orthorhombic Nb$_5$Zn (Cmmm)
functional: SCAN
electronic density of states near the Fermi level (within about 0.4 eV): 0.952 states/eV per atom

MgSc4Zr (P4/mmm)
functional: SCAN+rVV10
electronic density of states near the Fermi level (within about 0.4 eV): 1.382 states/eV per atom

WS2 (R-3m)
functional: rVV10
electronic density of states near the Fermi level (within about 0.4 eV): 0.444 states/eV per atom
frequency of the highest optical mode at Γ in the computed cell: 362.4 cm^-1

monoclinic CTa$_2$Zr (C2/m)
functional: AM05
electronic density of states near the Fermi level (within about 0.4 eV): 0.535 states/eV per atom

tetragonal Ag$_2$AuCuSb$_2$ (P$\bar{4}$m2)
functional: optB88-vdW
electronic density of states near the Fermi level (within about 0.4 eV): 0.320 states/eV per atom
energy relative to the composition-weighted average of AgCuSb and AgAuSb in their P4/nmm forms: 6.579 meV/atom

orthorhombic HfNb$_3$Pd$_3$Ti$_3$Zr$_2$ (Cmm2)
functional: optPBE-vdW
electronic density of states near the Fermi level (within about 0.4 eV): 1.006 states/eV per atom
energy relative to the composition-weighted average of HfTiNbPd and ZrTiNbPd in their P4mm forms: 0.311 meV/atom

orthorhombic AlMg (Cmmm), on the lattice of MgZn
functional: DFT (r2SCAN)
electronic density of states near the Fermi level (within about 0.4 eV): 0.338 states/eV per atom
unscreened plasma energy averaged over polarisation directions: 8.640 eV
directionally averaged resistivity–mean free path product: 8.184 10⁻¹⁶ Ω m²

rhombohedral Ge$_4$N$_3$P$_5$ (R3)
functional: DFT (PBEsol)
electronic density of states near the Fermi level (within about 0.4 eV): 0.211 states/eV per atom
frequency of the highest optical mode at Γ in the computed cell: 706.9 cm^-1

monoclinic Hf$_2$PtSe$_8$Sn (P2/m), +2.4% uniaxial strain along [100], other dimensions held
functional: DFT-LDA
electronic density of states near the Fermi level (within about 0.4 eV): 0.274 states/eV per atom

monoclinic Au$_9$NiPt$_2$ (C2/m)
functional: hybrid DFT (HSE06)
electronic density of states near the Fermi level (within about 0.4 eV): 0.352 states/eV per atom

RuPt (Pmma)
functional: DFT (PBEsol)
electronic density of states near the Fermi level (within about 0.4 eV): 1.457 states/eV per atom
frequency of the highest optical mode at Γ in the computed cell: 218.5 cm^-1

orthorhombic InNiRhSc (Imm2)
functional: DFT-LDA
electronic density of states near the Fermi level (within about 0.4 eV): 0.643 states/eV per atom